r2SCAN+U gives ilmenite-type CuVO$_3$ (R$\bar{3}$) a density of 5.35 g/cm³ and an energy above competing phases of 15 meV/atom. r2SCAN meta-GGA predicts that cubic DyMgNi$_4$ (F$\bar{4}$3m) has a shear modulus of 64 GPa and a Young's modulus of 166 GPa.